First-principles data

| Formula | Case | Method | net Bader charge of the magnesium atom in the ground state [e] | Bader charge on core-ionised Mg, counting the hole's positive charge [e] | Full span of initial-state Mg 2p3/2 XPS shifts within the set of like atoms (highest − lowest) [eV] |
|---|---|---|---|---|---|
| clean MgO(100) | surface Mg atom (bonded to 5 O, and to N of the adsorbate; 0.1 Å above the adsorbate-free surface's top heavy atom; one of 3 alike) beside intact adsorbed Zr(NEtMe)4, θ = 0.71 nm⁻² | r²SCAN on r²SCAN+rVV10 geometries | 1.68 | 2.25 | 0.12 |